Calculated properties

| crystal | case | theory | remark | result |
|---|---|---|---|---|
| gaseous WCp(NO) | name: (cyclopentadienyl)(nitrosyl)tungsten | G0W0@ωB97X-D3(BJ)//ωB97X-D3(BJ) | not checked against measurements; a ground state's spin is unsure; spin-contaminated | IE of occupied level 1, numbered from the top with degenerate levels merged 6.6 eV; IE of occupied level 2, numbered from the top with degenerate levels merged 7.2 eV; IE of occupied level 3, numbered from the top with degenerate levels merged 7.5 eV; IE of occupied level 4, numbered from the top with degenerate levels merged 7.7 eV; IE of occupied level 5, numbered from the top with degenerate levels merged 7.8 eV; IE of occupied level 6, numbered from the top with degenerate levels merged 7.8 eV |
| wurtzite AlN | complex formed by Si substituting for Al and a N vacancy (Si_Al–V_N), charge -3, spin 1/2, about Cs symmetry, nucleus: N with 3 Al at 1.80 to 1.82 Å, 2.66 Å from the atom with the most spin, mean of 2 alike | PBEsol on HSE06 geometries | - | a_iso(¹⁴N) 23.1 MHz; dipolar hyperfine coupling T of ¹⁴N (A∥ = A_iso + 2T) 4.50 MHz; Voronoi spin population of the atom 0.098 electrons |
| amorphous In-Zn oxide (In:Zn = 2:1) | O atom (bonded to 4 In; 3.13 Å from the defect) at an O vacancy (charge 0; the missing O was bonded to 3 In; nearest metals In at 1.3 Å, In at 1.7 Å, In at 3.4 Å, Zn at 3.5 Å and In at 3.5 Å) | LAK on r²SCAN geometries | such values missed their lab check; a learned potential made the glass; the structure isn't a minimum in HSE06; it may ionize in a larger cell; includes a lasting rearrangement of the glass | electric quadrupole coupling constant C_Q of the O-17 nucleus 2.36 MHz |
| bare m-ZrO2(-111) surface | Cl atom (bonded to Si, and to Zr of the surface; one of 3 alike) of intact adsorbed Si2Cl6, surface coverage 0.75 nm⁻² | r²SCAN+rVV10 | at best metastable, as a reacted form is lower | Cl-Si bond distance 2.18 Å; length of the Cl-Zr bond to the substrate 2.70 Å; vertical distance above the highest heavy atom of the adsorbate-free surface 1.8 Å |
| Si–C bond-breaking reaction of SiF3-CH2CH2SiH3 (a cluster modeling SiC or SiCO) with F⁻ in water | associative pathway, 3 additional explicit waters, etchant concentration 1 mol/L | ωB97M-V/C-PCM//B3LYP-D4 | this method missed its lab check | ΔG_RC relative to isolated reactants (T = 25 °C) 36.7 kJ mol⁻¹; Gibbs energy of the first transition state relative to the separated reactants (Si-F forms and Si-O forms, 25 °C) 94.0 kJ/mol; ΔG(separated reactants → intermediate adduct) at 25 °C 9.7 kJ mol⁻¹; Gibbs free energy change ΔG on going from the separated reactants to the second TS (Si–C scission and hydrogen transfer) at 25 °C 113.6 kJ mol⁻¹; product-complex free energy at 25 °C, referenced to the free reactants -114.2 kJ mol⁻¹ |
| interstitial N at the coincidence interface of Si-terminated CoSi2(111) with N-terminated wurtzite AlN(000-1) | one solute atom per 1.10 nm², matched at 9:13 surface cells, rotated by 13.9°, AlN strained by 0.7% and 0.7% | r2SCAN meta-GGA | not checked against measurements; an idealized interface, with no sites tried inside the AlN; the conductor would break within itself first | free-surface segregation energy from its most stable form, which pushes one Co off its site into an interstice, in bulk CoSi2 (negative if bound) (solute on the CoSi2 fracture surface) -1.43 eV |
| Si3H8 adsorbed on Si-terminated Mo3Si(110) precovered with 14.8 F per nm² | 1.35 nm² cell | RPBE//rev-vdW-DF2 | the same calculation in rev-vdW-DF2 missed its lab check on clean surfaces; the surface itself rearranges; the layer rearranges into a lower form than its reference; it may split as it lands; may include a further rebuilding of the surface; it binds differently on the clean surface | coverage-induced change in adsorption energy from the clean surface (positive if weaker) 1.23 eV |
| β-Si3N4(10-10) surface with 4.5 NH2 groups and 4.5 NH groups per nm² | etch step (*N)3Si(NH2) + HF(g) + HF(g) → (*N)3SiF + HF(g) + NH3(g) (HF replacing NH2, with a second HF as the proton's relay), supercell cross-section 1.32 nm² | HSE06-D3(BJ)//r²SCAN+rVV10 with a ωB97M-V cluster correction | not checked against measurements; a proton is already shared or passed in the adsorbed state | coadsorption energy E_coads of both reactant molecules (negative = bound) -1.74 eV |
| α-Al2O3 | complex formed by Cl substituting for O and La substituting for Al (Cl_O–La_Al), charge +1, atom: Al with 5 O at 1.78 to 2.01 Å and 1 Cl at 2.14 Å, 2.1 Å from the defect | HSE06 ΔSCF on r²SCAN geometries | such values missed their lab check, which had only other elements | ΔE_B(Al 2p) relative to the perfect crystal 0.37 eV |
| sphalerite-type GaN with Li and Nb occupying 16.7% and 16.7% of the cation sublattice, respectively | zero external stress, random alloy modelled by one Ga32Li8Nb8N48 SQS | r²SCAN+rVV10 | - | volume/cation 23.65 Å3 |
| a-InGaZnO (In:Ga:Zn = 5:1:6) | Ga atom (with a share of the trapped electrons; neighbours O at 1.86, 1.92 and 2.08 Å; nearest metal Zn at 2.40 Å; 2.67 Å from the defect) at an O vacancy holding one H (charge -1; as H on metal; the missing O was bonded to 3 In and 1 Ga; nearest metals In at 2.2 Å, In at 2.6 Å, Ga at 2.7 Å, In at 2.8 Å and In at 3.3 Å) | r2SCAN meta-GGA | such values missed their lab check; a learned potential made the glass; it may ionize in a larger cell; metals trap two of the electrons, and in HSE06 such forms are almost never as stable as charge +1 | nuclear quadrupole coupling constant C_Q of ⁷¹Ga 24.3 MHz; asymmetry parameter η of the electric field gradient tensor 0.24 |
| CH3CH2I* dissociation to CH2CH2I* and H* on Rh(111) with 1.9 preadsorbed methylcyclopentadienyl groups per nm² | cell cross-section 1.57 nm^2 | harmonic transition-state theory on rev-vdW-DF2 | this method missed its lab check on clean surfaces' barriers; any barrier to entering the layer is left out; only an estimate, as no saddle converged; may be too fast, as any rise to the separated fragments isn't counted; a reactant or product has no intact minimum; further bonds break past the saddle | common logarithm of the reaction probability per surface collision from the gas phase at 300 °C, layer blocking not included -1.0 |
| amorphous In-Ga-Zn oxide (In:Ga:Zn = 3:1:1) | O atom (bonded to 2 In and 2 Zn; 2.81 Å from the defect) at an O vacancy (charge 0; the missing O was bonded to 2 In and 2 Zn; nearest metals Zn at 1.4 Å, Zn at 1.5 Å, In at 2.4 Å, In at 2.6 Å and Zn at 3.6 Å) | LAK on r²SCAN geometries | such values missed their lab check; a learned potential made the glass | electric quadrupole coupling constant C_Q of the O-17 nucleus -2.63 MHz |
| a shorted capacitor of polar (Pca21) Hf0.5Zr0.5O2 (001) between Ti-ended TiN(111) electrodes | 8 cation planes thick, ordered alloy, rock-salt TiN strained to fit the film, abrupt single-domain model, polarization counted from cubic fluorite, with Ta in place of the metal of the electrode's first plane at its top interface, polarized toward the top interface, planes counted from the interface that the polarization points away from | r²SCAN+rVV10 | not checked against measurements | out-of-plane polar off-centering of cations relative to anions in cation plane 2 0.29 Å; out-of-plane polar off-centering of cations relative to anions in cation plane 3 0.30 Å; out-of-plane polar off-centering of cations relative to anions in cation plane 4 0.30 Å; out-of-plane polar off-centering of cations relative to anions in cation plane 5 0.31 Å; out-of-plane polar off-centering of cations relative to anions in cation plane 6 0.31 Å; out-of-plane polar off-centering of cations relative to anions in cation plane 7 0.31 Å |
| [Mn(NO3)2(H2O)4] species in an aqueous medium | pentagonal bipyramidal, sextet, ligand bound by 3 O; ligand, in any protonation state: nitrate | ωB97M-V/SMD//B3LYP-D4 with no outer waters | - | lowest manganese–ligand O Wiberg bond order 0.10; highest Wiberg bond order from Mn to the ligand's O 0.12; smallest Wiberg bond order among the Mn–OH2 bonds 0.14; largest Mn–water Wiberg bond order 0.16 |
| the reaction H2* → 2 H* on Al-terminated Al3Ta(110) precovered with 3.6 N(CH3)2 per nm² | 1.4 nm² cell | harmonic transition-state theory on optB88-vdW//rev-vdW-DF2 | the same calculation in rev-vdW-DF2 missed its lab check on clean surfaces' barriers; the saddle is mainly another motion than the bond's breaking | log10 of the forward rate constant in s⁻¹ at 200 °C 0.7; log10 of the forward rate constant in s⁻¹ at 300 °C 2.5; log10 of the forward rate constant in s⁻¹ at 400 °C 3.7; log10 k_b (s⁻¹ per site, unit coverages) at 300 °C 0.7; common logarithm of the reaction probability per surface collision from the gas phase at 300 °C, layer blocking not included -9.1 |
| an O vacancy near the interface of SiO2 on GaN(1-100) | 0.7 Å into the amorphous SiO2 from interface 1, total charge 0, reaction: the O vacancy + H2 → 2 H on its cations | HSE06 hybrid DFT | one path at one site in one model; an end point may not be fully relaxed; the end differs between HSE06 and r2SCAN; not checked against measurements | backward barrier 1.06 eV |
| a free-standing (111) film of 6 cation layers cut from polar orthorhombic (Pca21) HfO2 | polar axis c, with 1 × (OH⁻ added on the positive face and H⁺ added on the negative face), doped with 2 Y for Hf and 1 O vacancy per 45 Å² cell, dopants in the outermost cation layer at the polarization's positive face | r²SCAN on r²SCAN+rVV10 geometries | not checked against measurements; includes a lasting rearrangement of the host; sensitive to the arrangement of H | doping-induced change in the vacuum level difference (positive polar surface minus negative polar surface) -0.92 eV |
| bare bixbyite Sc2O3(111) surface | reaction Sc* + WCl6(g) → [1 W in Sc's place, with 3 Cl adsorbed]* + ScCl3(g) at a top Sc atom (originally bonded to 5 O), 1.67 nm^2 surface supercell | RPBE//r²SCAN+rVV10 | not checked against measurements | energy change of the conversion reaction -4.40 eV |
| gaseous MoCl4(NCMe) | name: (acetonitrile)tetrachloromolybdenum | G0W0@ωB97X-D3(BJ)//ωB97X-D3(BJ) | not checked against measurements | IE of occupied level 7, numbered from the top with degenerate levels merged 11.9 eV; IE of occupied level 8, numbered from the top with degenerate levels merged 12.2 eV; IE of occupied level 9, numbered from the top with degenerate levels merged 12.4 eV; IE of occupied level 10, numbered from the top with degenerate levels merged 12.7 eV; IE of occupied level 11, numbered from the top with degenerate levels merged 13.1 eV; IE of occupied level 12, numbered from the top with degenerate levels merged 13.4 eV |
| electron-impact ionization of Zr(allyl)Cl3 in the gas phase with cleavage to allyl⁺ + neutral ZrCl3, leaving 2 free electrons | - | CCSD(T)//ωB97X-D3(BJ) | not checked against measurements | 0 K thermochemical threshold energy 10.87 eV |
| bare Ge(100), with buckled dimers (p(2×2)) | etch step (*Ge)2(*GeI)GeI → the surface without it + GeI2(g) (GeI2 leaving, with its neighbour's I; once the site has reacted with 1 I2), 1.28 nm² cell | r²SCAN+rVV10 | this method missed its lab check on barriers; a structure isn't fully relaxed; for the first to leave a perfect terrace; the products lie above the transition state; the saddle covers only part of the step | activation energy 1.62 eV |
| a shorted capacitor of polar (Pca21) HfO2 (001) between Ti-ended TiN(111) electrodes | 8 cation planes thick, rock-salt TiN strained to fit the film, abrupt single-domain model, polarization counted from cubic fluorite, with 1/2 F added for each outermost cation at its top interface, at the top electrode | RPBE on r²SCAN+rVV10 geometries | the same calculation in r2SCAN+rVV10 missed its lab check; includes any change in the interface's bonding | change in electron Schottky barrier height on polarization reversal (P away from minus toward the electrode) 0.50 eV |
| H-covered InP(001)-2×2 | reaction Zn(CH3)2(g) + H* → ZnCH3* + CH4(g) (exchange with a surface group; the molecule's C atom bonds to the surface group's H atom, and the rest of the molecule stays on the surface) at a surface P atom, one H on each dimer, 1.39 nm² cell | r²SCAN+rVV10 | not checked against measurements | energy cost of desorbing the gaseous product from the surface 0.14 eV |